| Crystal | Space group | Case | Method | Remark | Result |
|---|---|---|---|---|---|
| TiC | #225 | Ru diffusion via vacancies, on the C sublattice, in a pair with one C vacancy | RPBE on r2SCAN geometries | not checked against measurements | impurity–vacancy binding energy (positive if attractive) 0.62 eV |
| ZnO | #186 | intrinsic I_1 fault on the (0001) plane, ε_zz = +3% (z ∥ plane normal), enthalpy at the corresponding fixed σ_zz, repeat distance 51 Å | HSE06 on r2SCAN geometries | not checked against measurements | calculated BGN 0.016 eV; VBM shift relative to the perfect crystal 0.008 eV; conduction band offset relative to the perfect crystal (positive upward) -0.008 eV; calculated band gap of the unfaulted crystal 2.428 eV |
| H transfer from adsorbed N2H4 to adsorbed acac, giving Hacac* + NH2NH*, on Ru(0001) | - | Hacac: acetylacetone (enol), acac: acetylacetonate | non-spin-polarized r2SCAN+rVV10//rev-vdW-DF2 in VASP | the same calculation in rev-vdW-DF2 missed its lab check; these minima needn't be the lowest | forward barrier height from the neighboring reactant-side minimum to the saddle point 0.452 eV; reverse activation energy relative to the adjacent product-side local minimum 0.041 eV |
| one Zr atom on a free-standing pristine NbS2 monolayer with the trigonal prismatic 1H structure | - | - | RPBE on rev-vdW-DF2 geometries | the same calculation in r2SCAN+rVV10 missed its lab check | adsorption energy at the most stable site, relative to the isolated atom (positive = bound) 7.11 eV; energy at the top of the pass-through barrier, relative to the atom far from the sheet -3.73 eV |
| amorphous oxide with a metal composition of In:Ga:Zn = 1:1:2 | - | O atom (bonded to 1 Ga and 2 Zn; 3.43 Å from the defect) at an O vacancy holding one H (charge -1; as H on metal; the missing O was bonded to 2 In and 2 Zn; nearest metals In at 1.7 Å, Zn at 1.9 Å, Zn at 2.0 Å, Zn at 2.6 Å and Zn at 3.3 Å) | r2SCAN meta-GGA | not checked against measurements; a learned potential made the glass; it may ionize in a larger cell; metals trap two of the electrons, and in HSE06 such forms are almost never as stable as charge +1; includes a lasting rearrangement of the glass; without the cell's charged background, about 0.2 eV higher per unit of positive charge; with the core hole its sign may differ | initial-state chemical shift of the O 1s binding energy from its mean in the defect-free film -0.73 eV; O 1s binding energy shift in the initial-state approximation, relative to the same atom without the defect -0.33 eV |
| the gas-phase reaction SbH2(nPr) → SbH2 + nPr | - | - | a collision-limit estimate on CCSD(T)//PBE0-D3(BJ) | not checked against measurements | upper limit of log10 k∞ (k∞ in s⁻¹) at 200 °C -6.3; upper limit of log10 k∞ (k∞ in s⁻¹) at 300 °C -1.9; upper limit of log10 k∞ (k∞ in s⁻¹) at 400 °C 1.2 |
| the reaction C2H2* → 2 CH* on Hf/N-terminated HfN(100) | - | - | RPBE//rev-vdW-DF2 | not checked against measurements; the program warned about an electronic state | surface reaction energy ΔE, each adsorbate in its own cell 1.97 eV |
| gas-phase ion-pair formation e⁻ + HfCpH2 → HfH2⁺ + Cp⁻ + e⁻ | - | - | B2GP-PLYP-D3(BJ)//ωB97X-D3(BJ) | not checked against measurements | thermochemical threshold at 0 K 10.10 eV |